cubic gold (Au) (space group Fm-3m), Co substituting for Au at the unstable stacking fault for 1/6[11-2] slip on (111) / r2SCAN meta-GGA (remark: not checked against measurements) / segregation energy at the site closest to the fault plane (negative = bound): 0.053 eV / segregation energy at the lowest-energy site near the fault (negative = bound): 0.001 eV / change in fault energy per 1% of sites, estimated for a dilute random solid solution: 0.8 mJ/m²
(0001) face of titanium with one tin atom incorporated substitutionally in its first atomic layer / BEEF-vdW on rescaled rev-vdW-DF2 geometries (remark: the same calculation in rev-vdW-DF2 missed its lab check on pure metals; magnetic, but relaxed without spin; reference state: magnetic, but relaxed without spin) / ΔE_seg (this site minus the equivalent site at 4.5 Å depth): -1.29 eV
cubic carbon (C) (space group Fd-3m), N substituting for C at an intrinsic stacking fault (ISF) on (111), charge +1 / PBEsol on rescaled r²SCAN geometries (VASP) (remark: not checked against measurements) / segregation energy at the site closest to the fault plane (negative = bound): 0.023 eV / segregation energy at the lowest-energy site near the fault (negative = bound): 0.009 eV
hexagonal silicon carbide (SiC) (space group P63mc), interstitial lithium at a (0001) stacking fault, (4,1) in Zhdanov notation,, 4H polytype, Zhdanov numbers counted towards the Si face, charge +1 / r²SCAN (VASP) (remark: not checked against measurements; uncertain by about 0.005 eV from the potential step across the fault) / segregation energy at the lowest site near the fault centre, negative if bound, from the lower-energy side of the polar fault: 0.011 eV
cubic silver (Ag) (space group Fm-3m), P solute atom at an Ag lattice site, coherent TB on (111), / PBEsol on rescaled r²SCAN geometries (VASP) (remark: not checked against measurements) / segregation energy at the site closest to the fault plane (negative = bound): -0.040 eV
hexagonal hafnium (Hf) (space group P63/mmc), Ga solute atom at an Hf lattice site near the I2 SF on (0001) / PBEsol on r²SCAN geometries (remark: not checked against measurements) / segregation energy at the site closest to the fault plane (negative = bound): -0.294 eV